HSE06-D3(BJ)//r2SCAN+rVV10 gives the etch step (*O)3TiF + HF(g) + H2O(g) → (*O)2TiF2···*OH + H2O(g) (HF adding across the Ti-O back bond, with H2O as the proton's relay; Ti in place of the reacting Si atom) on α-cristobalite SiO2(101) slab terminated by 4.9 single Si–OH groups per nm² of surface (1.63 nm² slab model) (remark: not checked against measurements; a lower adsorbed state, with the proton already passed, may exist) an energy change on co-adsorbing the two unreacted molecules (negative means bound) of -1.42 eV.